- SrP5 (space group Pnma): r2SCAN meta-GGA g(E_F) 0.078 per eV per atom
- Lu3U2O10 (space group C2/m): r2SCAN+U magnitude of the U spin magnetic moment with spin-orbit coupling 0.45 μB, total m_s (with SOC) 0.87 μB per formula unit